First-principles data

SrZrO3 in Pnma, (001) surface, 11.5 Å film | DFT (r2SCAN) | E_vac − E_CBM: 1.76 eV
GaInSSe in R3m, rhombohedral, nanosheet, layer count 4 | PBE+D3(BJ) (remark: doubtful) | E_vac − E_CBM: 5.70 eV
(010)-oriented GeN2Sn surface in Ima2, orthorhombic, film thickness 3.9 Å | DFT-LDA | E_vac − E_CBM: 4.25 eV
(11-20)-oriented Li2N2Sn surface in P-3m1, trigonal, film thickness 9.8 Å | rVV10 | E_vac − E_CBM: 3.79 eV
Ga2AlPAs2 in I-4m2, (100) surface, 5.9 Å film | DFT (PBE) | E_vac − E_CBM: 4.87 eV
LiBaBi in P-62m, (10-10) surface, 7.3 Å film | DFT (PBEsol) | E_vac − E_CBM: 2.42 eV
Mo4SSe7 in Cm, monoclinic, nanosheet, layer count 1 | r²SCAN+rVV10 (remark: doubtful) | E_vac − E_CBM: 3.97 eV
(11-20)-oriented CdMg2O4Zn surface in P3m1, trigonal, film thickness 6.7 Å | SCAN | E_vac − E_CBM: 4.02 eV